First-principles data

crystal; space group; system; theory; remark; result
F at an O vacancy near the interface of SiO2 with Si-strained Si0.75Ge0.25(001); -; at a depth of 0.3 Å in the Si0.75Ge0.25 from interface 1; r2SCAN; "one site in one model; not checked against measurements"; "passivation reaction energy relative to F2 molecules, with the Fermi level at Si0.75Ge0.25 midgap (negative if exothermic) -3.72 eV; defect passivation reaction energy from HF evolving 1/2 H2, exothermic negative, E_F at midgap of Si0.75Ge0.25 -0.91 eV"
sublimation Ti2(C11H17)2F6(s) → Ti2(C11H17)2F6(g) (C11H17 has SMILES CCc1c(C)c(C)[c-](C)c1C); -; molecular solid, P21/c, 8 f.u. per primitive cell; PBE0-D4//rev-vdW-DF2; the same calculation in rev-vdW-DF2 missed its lab check on differences between like compounds; "sublimation energy at 0 K without ZPE 129.2 kJ mol⁻¹; enthalpy of sublimation at 298 K, estimated as the static sublimation energy minus 2RT 124.3 kJ mol⁻¹; D4 contribution to ΔE_sub (static) 134.0 kJ mol⁻¹"
a single Au adatom at a B step (with a triangular microfacet) of Ag(111); -; -; PBEsol; -; total-energy difference, adatom at the base of the step minus adatom on the terrace -0.625 eV
Sn(OH)3-OSn(OH)3 + HF2⁻ + NH4⁺ reaction (aqueous, Sn-O cleavage, SnO2 cluster model); -; explicit solvation by 3 extra waters, 1 molar etchant in preassociated form, bond from metal to entering group formed first; ωB97M-V/C-PCM//B3LYP-D4; "this method missed its lab check; includes the metal's uptake of water; the metal may hold too few waters; forms with a further bridge, which can be much lower, were left out"; free energy of the product complex with respect to the isolated reactants at 25 °C -134.5 kJ mol⁻¹
(001)-oriented polar orthorhombic ZrO2 (space group Pca2_1) between short-circuited (110)-oriented molybdenum electrodes; -; 8 cation planes thick, bcc Mo strained to fit the film, abrupt single-domain model, polarization counted from cubic fluorite, with 1/2 O added and 1/2 H added for each outermost cation at its top interface, polarized away from the top interface, at the interface that the polarization points away from; r2SCAN+rVV10; not checked against measurements; "N_contacts/A for Zr(film)–Mo(electrode) 20.0 per nm²; smallest interatomic separation between film-side Zr and electrode-side Mo 3.10 Å; mean separation of film Zr and electrode Mo atoms in contact across the interface 3.53 Å"
ordered Hf0.5Zr0.5O2; Pc; complex of an oxygen interstitial and silicon incorporated on the hafnium sublattice (O(i)–Si(Hf)), polar orthorhombic phase, Hf and Zr in alternate (001) planes, charge -2, at a 3-fold site of O, C1 symmetry, local vibrational mode: the highest of 3 found about its light atoms, mainly a stretch of Si-O; HSE06 at r2SCAN's lattice; its lab check passed, but had no case like this; ν_harm 870 cm^-1
gaseous Y(MeCp)2; -; name: bis(methylcyclopentadienyl)yttrium; G0W0@ωB97X-D3(BJ)//ωB97X-D3(BJ); not checked against measurements; "electron binding energy of occupied level 7, numbered downward from the highest with degenerate levels taken together 12.7 eV; electron binding energy of occupied level 8, numbered downward from the highest with degenerate levels taken together 13.1 eV; electron binding energy of occupied level 9, numbered downward from the highest with degenerate levels taken together 13.3 eV; electron binding energy of occupied level 10, numbered downward from the highest with degenerate levels taken together 14.4 eV; electron binding energy of occupied level 11, numbered downward from the highest with degenerate levels taken together 14.6 eV; electron binding energy of occupied level 12, numbered downward from the highest with degenerate levels taken together 16.6 eV"
beta-Ga2O3; C2/m; gold incorporated on the gallium sublattice (AuGa), Ga site type: 6 × O at mean 2.00 Å, spin polarization 1 μB at q = -1 and 0 μB at q = -2; HSE06; "it has rearranged away from the named sites; a lower electronic state was found; such values missed their lab check"; "Franck–Condon shift d_FC in charge state -1, from the geometry of charge state -2 1.65 eV; Franck–Condon shift d_FC in charge state -2, from the geometry of charge state -1 1.89 eV"
In2O3 in the amorphous state; -; "O atom (bonded to 4 In; 3.00 Å from the defect) at interstitial H (charge +1; as a hydroxyl; nearest metals In at 2.4 Å, In at 2.7 Å, In at 2.8 Å, In at 2.9 Å and In at 3.7 Å)"; r2SCAN; "not checked against measurements; a learned potential made the glass; without the cell's charged background, about 0.2 eV higher per unit of positive charge; with the core hole its sign may differ"; "O 1s XPS binding energy shift (initial-state approximation) referenced to the mean of all O sites in the defect-free film 0.04 eV; initial-state O 1s core-level binding energy shift relative to the same atom in the defect-free structure 0.07 eV"
a-Ga-Zn-O (cation ratio Ga:Zn = 1:5); -; "Ga atom (neighbours O at 1.83, 1.84, 1.85 and 1.90 Å; nearest metal Zn at 2.73 Å; 3.41 Å from the defect) at interstitial H (charge +1; as a hydroxyl; nearest metals Zn at 2.5 Å, Zn at 2.5 Å, Zn at 2.6 Å, Zn at 2.8 Å and Zn at 2.9 Å)"; r2SCAN ΔSCF; "not checked against measurements; a learned potential made the glass; includes a lasting rearrangement of the glass; without the cell's charged background, about 0.2 eV higher per unit of positive charge"; Ga 2p core-level shift (CLS) from the mean Ga binding energy in the pristine film 0.54 eV
chlorine incorporated in place of oxygen in an amorphous oxide of In, Ga and Zn in the atomic ratio 4:2:3; -; averaged over sites; DD-PBE0; "a learned potential made the glass; not checked against measurements; a lower hop is often missed; one hop doesn't show how mobile it is"; minimum migration barrier for a single Cl hop in the +1 charge state 1.55 eV
V_O with added Cl near the a-HfO2/a-InGaZnO4 interface; -; in the amorphous HfO2, 5.7 Å away from interface 1; HSE06; "one site in one model; the defect moves or rebonds away from this site"; "spin-only total magnetic moment of the supercell, charge state +2 1 Bohr magnetons; shortest interatomic distance from the Cl atom to a bonded neighbour, Hf, charge state +2 2.475 Å; Q(Cl) from IAO analysis, charge state +2 -0.18 e; Hirshfeld spin moment of the O atom carrying the most spin, charge state +2 0.69 Bohr magnetons"
near-interface Ga vacancy in a pseudomorphic Al0.5Ga0.5N/GaN(0001) heterostructure; -; depth 4.2 Å in GaN, interface 2 = N-polar (000-1) GaN meeting Al0.5Ga0.5N, 4 N nearest neighbours; HISS; "one site in one model; a metastable level in HSE06; the defect moves or rebonds away from this site; a broken-symmetry spin state; the same calculation in HSE06 missed its lab check"; (+2/+1) charge transition level above the VBM of GaN 0.31 eV
zinc-blende AlSb; -; gadolinium incorporated on the aluminum sublattice (GdAl); DD-RSH-CAM; "a charge may not be stable; a further charge may be stable"; "highest stable charge state 2 e; lowest stable charge state -1 e"
Zr(CH3)I3* + H* ⟶ ZrI3* + CH4* on the Al-terminated (110) slab of ZrAl3 in the D0₂₃ structure; -; -; optB88-vdW//rev-vdW-DF2; the same calculation in rev-vdW-DF2 missed its lab check; energy barrier measured from the isolated adsorbed reactants 0.91 eV
pristine GaAs (110) facet; -; "Si atom (in H2ISi; bonded to 2 H and I, and to As of the surface) of reacted SiH2I2 (split into H2ISi (on As) and I (on Ga)), surface coverage 0.74 nm⁻²"; r2SCAN ΔSCF on r2SCAN+rVV10 geometries; "its lab check passed, but had no case like this; other products may be lower"; Si 2p3/2 binding energy (referenced to the vacuum level of the adsorbate-free surface, calibrated to one measured line) 106.17 eV
hexagonal GaN; -; complex of sulfur incorporated on the nitrogen sublattice and calcium incorporated on the gallium sublattice (SN–CaGa), charge 0, C3v symmetry, local vibrational mode: the highest of 2, 2-fold degenerate, in a phonon gap; RPBE at r2SCAN's lattice; its lab check passed, but had no case like this; ν_harm 413 cm^-1
hexagonal La2O3; P-3m1; Ni on La's site, net spin 6 μB at charge +3 and 5 μB at charge +2; r2SCAN; "the same atoms are lower as another defect; the spin is unsure; one charge would lose its carrier to a band; the host also self-traps holes; such energies were too low in their lab check"; vertical valence-band-to-defect transition energy, initial charge +3 0.57 eV
reaction of the F⁻ anion with Si(OSiH3)F2–OSiH3 (model compound for SiO2) that cleaves the Si–O linkage in water; -; 4 extra explicit H2O, [etchant] = 1 M, associative alternative to the lowest pathway found; ωB97M-V/C-PCM//B3LYP-D4; this method missed its lab check; ΔG‡ at 25 °C (maximum rise in G from the reactants or any prior minimum) 50.0 kJ mol⁻¹
periclase (MgO); -; complex of a vacant magnesium site and scandium incorporated on the magnesium sublattice (VMg–ScMg), spin-3/2 center with charge +2 and roughly C_2v symmetry; r2SCAN on HSE06 geometries; -; "sum of Mg atomic spin populations -0.07 electrons; sum of O atomic spin populations 3.07 electrons; sum of Sc atomic spin populations 0.00 electrons"
the first transition state in the aqueous cleavage of the Cd-S bond of Cd(OH)(H2O)2-SH (a cluster model of CdS) by HF; -; "3 further explicit waters, etchant at 1 mol/L, a path on which the metal first binds the new group; at this point: Cd-F forms"; ωB97M-V/SMD//B3LYP-D4; -; "Wiberg bond index (WBI) for the Cd-S bond to the departing group 0.41; IAO atomic charge at the Cd centre 1.48 e; q_IAO(leaving S) -0.81 e"
ferroelectric orthorhombic HfO2; -; complex of fluorine incorporated on the oxygen sublattice and aluminum incorporated on the hafnium sublattice (FO–AlHf), charge -1, spin 1/2, on the O site with 3 Hf at a mean 2.10 Å, about C1 symmetry, nucleus: O with 4 Hf at 2.10 to 2.27 Å, 2.27 Å from the atom with the most spin; HSE06; "this charge is never the stable one; the electron may be partly the host's own"; p-projected spin magnetization within the atom's PAW sphere 0.025 electrons
reaction of the F⁻ anion with MoO2(OH)–OMoO2OH (model compound for MoO3) that cleaves the Mo–O linkage in water; -; no further explicit solvent waters, etchant at 1 M, metal binds the new group first; PBE0-D3(BJ)/SMD//B3LYP-D4; "this method missed its lab check; includes the metal's uptake of water; the metal may hold too few waters; with so few waters the separated reactants lie too high, so the etchant seems too reactive; forms with a further bridge, which can be much lower, were left out"; "G(reactant complex) − G(separated reactants) at 25 °C -96.8 kJ mol⁻¹; relative Gibbs energy of TS1 (Mo-F bond forming and H transfer, 25 °C, separated reactants taken as zero) -77.6 kJ mol⁻¹; intermediate free energy referenced to the free reactants (bond not yet broken, entering group other than water bonded to the metal, 25 °C) -101.2 kJ mol⁻¹; free energy of the product complex with respect to the isolated reactants at 25 °C -98.1 kJ mol⁻¹"
gas-phase oxidative addition of SiH2Cl2 to CoH(PF3)3 to form CoH(SiH2Cl)Cl(PF3)3; -; -; r2SCAN-D4//ωB97X-D3(BJ); "the same calculation in ωB97M-V missed its lab check on transition metals' reaction enthalpies; an atom bridges the metal and another atom in the product"; Δ_rH(298 K) -60.6 kJ mol⁻¹
regular As-As bond near the Al2O3/As-terminated In0.5Ga0.5As(001) interface; -; 1.2 Å into the In0.5Ga0.5As from interface 2, the lower As-terminated (001) face of In0.5Ga0.5As against Al2O3, total charge 0, reaction: among the atoms of As-As + HF, a step that breaks As-H, As-As and Al-F and forms As-As, As-H, Al-O, Al-F, O-Al and Al-F; RPBE + transition-state theory with a kT/h prefactor; "one path at one site in one model; a more direct path may be much lower; not checked against measurements"; "base-10 logarithm of the zero-point-corrected forward rate in s⁻¹ at 125 °C -1.2; base-10 logarithm of the zero-point-corrected forward rate in s⁻¹ at 400 °C 4.8; log10 of the ZPE-corrected reverse rate constant in s⁻¹ at 125 °C -11.3; log10 of the ZPE-corrected reverse rate constant in s⁻¹ at 400 °C -1.2"
As2Se3 in the amorphous state; -; one N2 molecule, saddle point at a single cell's diffusion bottleneck, whose center is 2.2 Å from the closest atom of the guest-free glass, closest contact d(N–As) = 2.96 Å; r2SCAN+rVV10; "a learned potential made the glass; a lower path may be missing"; "highest harmonic frequency from the guest-only partial Hessian 2430 cm^-1; 2nd highest harmonic eigenfrequency of the guest with the glass immobilised 200 cm^-1; 3rd highest harmonic vibrational wavenumber of the guest in the rigid glass 180 cm^-1; harmonic wavenumber ν̃ of the 4th highest guest mode in a rigid glass matrix 160 cm^-1; harmonic wavenumber ν̃ of the 5th highest guest mode in a rigid glass matrix 90 cm^-1"
V_O near the HfO2/GaN(0001) interface; -; depth 3.9 Å in a-HfO2 from interface 2 with the N face (000-1) of GaN, site with 4 Hf neighbours; r2SCAN; "one site in one model; one charge is only metastable; the defect moves or rebonds away from this site; a lower structure may be missing; the same calculation in HSE06 missed its lab check"; (+2/+1) charge transition level above the VBM of GaN 3.74 eV
bare Pt(111) surface; -; ordered monolayer of the alkyne C14H26 (R-C≡CH → RCC* + ½ H2, R = dodecyl); optB88-vdW on rev-vdW-DF2 geometries; this kind of calculation missed its lab check; molecular areal density of lowest energy per molecule (candidates 3.75, 4.28 and 5) 3.75 molecules/nm²
4H-SiC(000-1) with a monolayer of H (one on each outermost C atom); -; "etch step (*Si)CH3 + *Si-H → *Si-*Si + CH4(g) (CH4 leaving, with a neighbour's H; once the site has reacted with 2 H2), lateral cell size: 0.98 nm²"; r2SCAN+rVV10; "not checked against measurements; may include the relief of strain in an etched pit; on the hexagonally stacked one of this polytype's two terraces; other bonds change too"; energy of reaction to the adsorbed products, before desorption -0.88 eV
gaseous SnEt3; -; name: triethyltin; G0W0@ωB97X-D3(BJ)//ωB97X-D3(BJ); not checked against measurements; "electron binding energy of occupied level 7, numbered downward from the highest with degenerate levels taken together 12.8 eV; electron binding energy of occupied level 8, numbered downward from the highest with degenerate levels taken together 13.3 eV; electron binding energy of occupied level 9, numbered downward from the highest with degenerate levels taken together 14.3 eV; electron binding energy of occupied level 10, numbered downward from the highest with degenerate levels taken together 14.9 eV; electron binding energy of occupied level 11, numbered downward from the highest with degenerate levels taken together 15.3 eV; electron binding energy of occupied level 12, numbered downward from the highest with degenerate levels taken together 15.4 eV"
pristine In0.5Ga0.5As (110) facet; -; Cl atom (bonded to As of the surface) of reacted Cl2 (split into Cl (on In) and Cl (on As)), surface coverage 0.69 nm⁻²; r2SCAN on r2SCAN+rVV10 geometries; "the alloy is an ordered stand-in; other products may be lower"; "Cl Bader charge (ground state) -0.49 e; final-state Bader charge of Cl, including the core-hole charge 0.08 e; Bader electrons gained by the adsorbate upon core-hole creation (overestimates the charge transfer) 0.40"
niobium nitride (NbN); P-6m2; lanthanum diffusion by exchange with a vacancy, substitutional on the Nb site, paired with V_Nb; RPBE on r2SCAN geometries; the same calculation in r2SCAN missed its lab check; activation energy of diffusion at a fixed vacancy concentration 1.82 eV